First-principles data

c-boron arsenide, complex of Si incorporated on the B sublattice and C incorporated on the As sublattice, charge 0, C3v symmetry, local vibrational mode: the 4th highest of 9, mostly of atoms other than the defect's C and Si, 2-fold degenerate, in a phonon gap / DFT (r2SCAN) / fraction of the mode's kinetic energy on a nearby B atom (4th largest contribution among 4 such atoms): 0.04
bare, unpassivated (110) GaAs, F atom (bonded to Ga of the surface) of reacted XeF2 (split into Xe (with no bond to the surface), F (on Ga) and F (on As)), at a coverage of 0.74/nm² / r2SCAN+rVV10 (remark: other products may be lower) / d(F–Ga_surf): 1.78 Å / vertical distance above the highest heavy atom of the adsorbate-free surface: 1.2 Å
Ni2Al3 (P-3m1), dissolved Y, rich limits set by the pure elements or spontaneous vacancies, ignoring other compounds / RPBE on r2SCAN geometries (remark: the same calculation in r2SCAN missed its lab check; this route is in doubt) / Q (V_Ni mechanism, equilibrium, Ni-rich, from the most stable site): 5.81 eV / Ni-rich equilibrium activation enthalpy of diffusion via V_Al, with its most stable site as the zero of energy: 2.22 eV / Al-rich equilibrium activation enthalpy of diffusion via V_Ni, with its most stable site as the zero of energy: 1.86 eV / Q (V_Al mechanism, equilibrium, Al-rich, from the most stable site): 3.23 eV
a-CaMgSi2O6, one H2O molecule, at one cell's bottleneck, in a ring of 3 Mg, 2 Si and 5 O atoms, centred 1.52 Å from the nearest atom of the undisturbed glass, closest contact H to O 1.54 Å / r2SCAN+rVV10 (remark: a learned potential made the glass; bonds of the glass change; for the intact gas, which may also react with the glass; one of the path's saddles is unconfirmed, so the barrier may be too low; a lower path may be missing) / length of the activated jump: 3.9 Å / Δr_max of the glass atoms (initial to final state of the jump): 0.7 Å / single-hop migration barrier from the shallower site (coarser settings): 0.53 eV / activation energy for that single hop out of the deeper well (coarser computational settings): 0.98 eV
hydrogen interstitial (H_i) in the vicinity of the Si(001)–SiO2 interface (structural model 2), 7.0 Å on the Si side of interface 2, coordinated by 2 Si at charge +1 and by 1 Si at charge -1 / DFT (r2SCAN) (remark: one site in one model; its depth differs with its charge; the same calculation in HSE06 missed its lab check) / U_eff (q = 0): -0.01 eV
ordered Hf0.5Zr0.5O2 (P-1), Sr incorporated on the Zr sublattice, ordered alloy, elemental reference states for all atomic chemical potentials / r2SCAN with HSE06 band edges (remark: not checked against measurements) / E_form (E_F at midgap): 4.76 eV / thermodynamically stable charge state at E_F = E_VBM + E_g/2: -2 e
hexagonal lanthanum oxide (P-3m1), complex of an O vacancy defect and Si incorporated on the La sublattice, charge 0, spin 1/2, on the O site with 4 La at a mean 2.39 Å, about Cs symmetry, nucleus: O with 1 Si at 1.71 Å and 3 La at 2.57 to 2.68 Å, 4.36 Å from the atom with the most spin, mean of 2 alike / r2SCAN on HSE06 geometries (remark: this charge is never the stable one) / e²qQ/h for ¹⁷O: -2.84 MHz / site spin magnetisation (Voronoi-cell integration): 0.003 electrons
beta-gallium oxide (C2/m), complex of an O vacancy defect and Li incorporated on the Ga sublattice, charge +2, spin 1, on the Ga site with 4 O at a mean 1.84 Å and the O site with 3 Ga at a mean 1.91 Å, about Cs symmetry, nucleus: Ga with 4 O at 1.82 to 1.86 Å, 3.3 Å from the atom with the most spin / PBEsol on HSE06 geometries / C_Q(⁶⁹Ga): -19.2 MHz / site spin magnetisation (Voronoi-cell integration): -0.002 electrons
amorphous Ga-Zn-O with Ga:Zn = 1:5, Ga atom (neighbours O at 1.81, 1.82, 1.86 and 1.88 Å; nearest metal Zn at 2.87 Å; 4.73 Å from the defect) at an O vacancy holding one H (charge 0; as H on metal; the missing O was bonded to 1 Ga and 2 Zn; nearest metals Ga at 1.8 Å, Zn at 1.9 Å, Zn at 1.9 Å, Zn at 3.2 Å and Zn at 3.3 Å) / HSE06 on r2SCAN geometries (remark: a learned potential made the glass; it may ionize in a larger cell; this form is never the stable one in HSE06) / s contribution to the local spin moment in the PAW sphere: 0.002 electrons / α minus β p-electron population in the atom's PAW sphere: 0.001 electrons / spin-up minus spin-down d occupation in the atom's PAW sphere: 0.001 electrons
In at the Σ3 (112)[1-10] symmetric tilt grain boundary in fcc Rh, one solute atom per 0.71 nm² / DFT (r2SCAN) (remark: not checked against measurements) / E_seg^FS (substitutional site in bulk Rh → most stable site on either fracture surface, negative = bound): -1.57 eV
Co on the Ru site at the coincidence interface between RuAl(110) and N-terminated TiN(111), one solute per 1.64 nm² of interface, lattice-matched at 13:21 surface cells with a 11.3° twist, mismatch strain of 1.7% and -1.2% taken up by TiN / RPBE (remark: the same calculation in r2SCAN missed its lab check; an idealized interface, with no sites tried inside the TiN) / change in Griffith work of interfacial separation per solute atom (Rice-Wang, negative if embrittling), solute on the RuAl fracture surface: 0.49 eV
cleavage of the Ge–Ge bond in the Ge cluster model Ge(OH)3-GeH3 by aqueous NH2O⁻, 3 added explicit waters, c(etchant) = 1 mol/L, along the associative path / ωB97M-V/C-PCM//B3LYP-D4 (remark: this method missed its lab check; the change with temperature is unreliable; ωB97M-V's barriers for Ge and SiGe are far above those from measured etch rates) / common logarithm of the transition-state theory (TST) rate per bond per second in 1 molar etchant at 80 °C: 1.8
amorphous In-Zn-O with In:Zn = 2:1, H atom (neighbours In at 1.74 Å (which has 4 O); nearest O at 2.62 and 2.71 Å) at an O vacancy holding two H (charge 0; as two H on metals; the missing O was bonded to 1 In and 2 Zn; nearest metals Zn at 2.0 Å, In at 2.1 Å, Zn at 2.3 Å, In at 3.4 Å and In at 3.4 Å) / HSE06 on r2SCAN geometries (remark: such values missed their lab check, which had only other elements; a learned potential made the glass) / nuclear quadrupole coupling constant C_Q of ²H: 0.062 MHz / electric field gradient asymmetry parameter: 0.09
[Cr(HSO4)(H2O)5]²⁺ dissolved in water, octahedral, quartet, ligand bound by 1 sulfuryl O, protonated at sulfuryl O; ligand, in any protonation state: sulfate / B3LYP-D4/C-PCM with no outer waters / bond distance d(O–H) for the H with the most positive atomic charge: 0.976 Å / ZPVE: 414.2 kJ/mol / CN of Cr: 6
the aqueous equilibrium [Sn(H3SiO4)(H2O)4]⁺ + H3SiO4⁻ ⇌ [Sn(H3SiO4)2(H2O)2] + 2 H2O, ligand, in any protonation state: silicate / r2SCAN-D4/SMD//B3LYP-D4 with no outer waters (remark: the same calculation in ωB97M-V/SMD missed its lab check; the method's mean absolute error on like measurements is 10.1 log units) / lg K for complex formation at 25 °C: 16.0
amorphous In-Ga-Zn-O (In:Ga:Zn = 1:3:6), Zn atom (bonded to 4 O; 3.58 Å from the defect) at an O vacancy holding one H (charge -1; as H on metal; the missing O was bonded to 2 Ga and 1 Zn; nearest metals Ga at 1.7 Å, Zn at 1.9 Å, Ga at 2.5 Å, Zn at 3.2 Å and Ga at 3.3 Å) / LAK on r2SCAN geometries (remark: such values missed their lab check; a learned potential made the glass; it may ionize in a larger cell; metals trap two of the electrons, and in HSE06 such forms are almost never as stable as charge +1) / electric quadrupole interaction constant C_Q(⁶⁷Zn): -19.7 MHz
reaction H3PO4 + Zr(OH)3(OZrF(OH)2) → ZrF(OH)2(OP(O)(OH)2) + Zr(OH)4 in water, pure water as a continuum only, non-dissociated solutes at 1 mol/L / ωB97M-V/C-PCM//B3LYP-D4 (remark: checked against only a few measurements) / ΔG_rxn at 25 °C: -1.6 kJ/mol
amorphous In-Ga-O with In:Ga = 1:2, O atom (bonded to 2 In and 2 Ga; 3.65 Å from the defect) at interstitial H (charge +1; as a hydroxyl; nearest metals Ga at 2.3 Å, In at 2.7 Å, Ga at 3.1 Å, In at 3.3 Å and Ga at 3.3 Å) / DFT (r2SCAN) (remark: such values missed their lab check; a learned potential made the glass) / ¹⁷O quadrupole coupling C_Q (eQV_zz/h): -1.44 MHz / electric field gradient asymmetry parameter: 0.65
4H-SiC(0001)/Al2O3 interface structure, O atom (bonded to 3 Al at 1.78 to 1.85 Å; 3.2 Å from the defect's centre; 2.7 Å into the amorphous Al2O3 from the interface at the Si face (0001) of 4H-SiC) at an O vacancy (charge +2; 2.9 Å into the amorphous Al2O3 from the interface at the Si face (0001) of 4H-SiC) in a stack / HSE06 ΔSCF (remark: atoms' shifts narrowly missed their lab check; one small model of the interface; includes a wider rearrangement of the stack; atoms move off their sites) / defect-induced shift in the O 1s binding energy of the same atom: 0.85 eV
bixbyite In2O3 (Ia-3), Ni on In's site, S6-symmetric In site, charge -1, 2 unpaired electrons, no free-carrier scattering / r2SCAN + T-matrix and Boltzmann transport (remark: this method missed its lab check on dopants that give free carriers; the defect's scattering is probably a little low; leaves out scattering by the defect's spin or reorientation) / defect concentration for a 10% reduction in lattice thermal conductivity at room temperature: 3.1e+20 per cm³
bare Ta(110), ordered monolayer of the amine C8H19N (R-NH2 → RNH2*, R = octyl), 3.72 molecules per nm², 2 per cell / r2SCAN+rVV10 on rev-vdW-DF2 geometries (remark: this kind of calculation missed its lab check; such changes were mostly too negative) / overlayer-induced change in work function ΔW: -2.71 eV
Si dangling-bond defect of the Si_2O≡Si type near the interface of HfO2 on Si(001), 0.4 Å into the Si from interface 1, the upper (001) face of Si against HfO2, total charge 0, reaction: Si-H + NH3 → Si-NH2 + H2 / HISS + transition-state theory with a kT/h prefactor (remark: one path at one site in one model; the products have a lower arrangement; not checked against measurements) / log10(k_reverse [s⁻¹]) at 125 °C, incl. ZPE: -9.4 / log10(k_reverse [s⁻¹]) at 400 °C, incl. ZPE: -0.1
bare GaN(10-10), C atom (in C2H5; bonded to 3 H and C; 2.7 Å above the adsorbate-free surface's top heavy atom) of reacted AlEt3 (split into C2H5Al (on Ga and N) and 2 × C2H5 (on Ga)), coverage 1.01 per nm² / r2SCAN on r2SCAN+rVV10 geometries (remark: other products may be lower) / Bader charge on C in the ground state: 0.01 e / Bader charge on core-ionised C, counting the hole's positive charge: -1.12 e / extra electrons in the adsorbate's Bader volumes with the core hole relative to the ground state (overestimate of charge transfer): 0.22
α-quartz silica (P3_221), complex of Cu in an interstitial position and Al incorporated on the Si sublattice, charge +1, C1 symmetry, local vibrational mode: the highest of 2, mostly of atoms other than the defect's Al, in a phonon gap / RPBE at r2SCAN's lattice (remark: its lab check passed, but had no case like this) / harmonic vibrational wavenumber: 916 1/cm
Bi at the Ta-terminated Cu(111)/B1-TaN(111) coincidence interface, one solute per 0.72 nm² of interface, lattice-matched at 13:9 surface cells with a 13.9° twist, mismatch strain of -2.3% and -2.3% taken up by TaN / DFT (r2SCAN) (remark: this method missed its lab check; an idealized interface, with no sites tried inside the TaN; the partner has distorted; the conductor would break within itself first) / change in Griffith work of interfacial separation per solute atom (Rice-Wang, negative if embrittling), solute on the TaN fracture surface: -3.69 eV / ΔW_sep/A, solute on the TaN fracture surface: -0.82 J/m2
zinc interstitial in amorphous Ta4N, initially placed in the largest voids and relaxed, averaged over sites / DFT (r2SCAN) (remark: a learned potential made the glass) / electrons lost by Zn at the lowest-barrier hop's transition state (Bader analysis): -0.68 e / volume of the Bader basin of Zn at the easiest hop's saddle: 15.6 Å3 / magnetic moment of Zn at the saddle point of the jump with the lowest migration barrier: 0 μ_B / nearest-neighbor distance of Zn at the saddle point of the lowest-barrier hop: 2.37 Å
aqueous cleavage of the Si-O bond of Si(OH)3-OAs(OH)2 (a cluster model of arsenic-doped oxide) by water (helped by NH3), 3 added explicit waters, c(etchant) = 1 mol/L, along the associative path / ωB97M-V/SMD//B3LYP-D4 (remark: this method missed its lab check) / activation free energy at 25 °C (largest rise from the reactants or any earlier minimum): 63.0 kJ/mol / common logarithm of the transition-state theory (TST) rate per bond per second in 1 molar etchant at 25 °C: 1.8 / log10 of the bimolecular Eyring rate constant per bond (L mol⁻¹ s⁻¹, 25 °C, dilute limit): 1.8
hydrogen-terminated germanium (111) with one Ge-H bond per top-layer atom, etch step (*Ge)3GeCl + Cl2(g) → (*Ge)2GeCl2 + *GeCl (Cl2 breaking the Ge-Ge back bond), supercell cross-section 1.25 nm² / HSE06-D3(BJ)//r2SCAN+rVV10 with a ωB97M-V cluster correction (remark: r2SCAN+rVV10 missed its lab check on barriers; a lower path may exist) / intrinsic activation barrier (referenced to the adsorbed reactants): 1.36 eV / ΔE_TS vs. isolated reactants: 1.14 eV / overall energy barrier (largest rise from any state to a later one): 1.36 eV
Sn substituting for Al at the coincidence interface of Al-terminated θ-CuAl2(001) with TiN(001), minimum-energy site, areal solute density 1/0.72 nm⁻², commensurate 1:4 surface cells, θ = 0°, ε(TiN) = 0.3%, 0.3% / DFT (r2SCAN) (remark: an idealized interface, with no sites tried inside the TiN) / shortest Sn-Cu distance from the solute: 2.56 Å / shortest Sn-Al distance from the solute: 2.71 Å / shortest Sn-Ti distance from the solute: 2.80 Å / shortest Sn-N distance from the solute: 2.91 Å / Sn solute Voronoi volume: 18.1 Å3
H diffusion into the Al-terminated NiAl(100) surface, H at 1.5 at./nm², from its strongest binding site up to 2.15 Å under the surface to its strongest 2.15 to 4.3 Å under it, uncorrected for tunneling / rev-vdW-DF2 + harmonic transition-state theory (remark: not checked against measurements) / log10 of the rate coefficient in 1/s at 200 °C: 8.7 / log10 of the rate coefficient in 1/s at 300 °C: 9.5 / log10 of the rate coefficient in 1/s at 400 °C: 10.1
monoclinic zirconia, complex of Si incorporated on the Zr sublattice and Ge incorporated on the Zr sublattice, charge +1, spin 1/2, about C1 symmetry, nucleus: Zr with 7 O at 2.04 to 2.27 Å, 2.25 Å from the atom with the most spin / r2SCAN on HSE06 geometries (remark: the sign means little, as η is near 1) / ⁹¹Zr quadrupole coupling constant C_Q: 18.9 MHz
purple plague (Fm-3m), freestanding 0.8 nm thick membrane with (100) surface orientation, made, conduction along [011] at 300 K, 5 layers of atoms, each face ending in aluminum / PBEsol + non-self-consistent spin-orbit coupling on rescaled r2SCAN geometries (remark: not checked against measurements) / ballistic electrical conductance per unit width with a rigid -0.2 eV shift of the Fermi level: 7.50 G₀/nm / ballistic electrical conductance per unit width with a rigid -0.1 eV shift of the Fermi level: 8.58 G₀/nm / ballistic electrical conductance per unit width with a rigid +0.1 eV shift of the Fermi level: 8.42 G₀/nm / ballistic electrical conductance per unit width with a rigid +0.2 eV shift of the Fermi level: 8.26 G₀/nm